Computed values

According to DFT-PBEsol, substitutional S (Si site) at the (011) twin boundary of NiSi in the MnP structure (with 1.51 solute atoms per square nanometre) (remark: not checked against measurements) has a most-stable-site segregation energy, bulk NiSi same-site reference, negative when bound of -0.19 eV.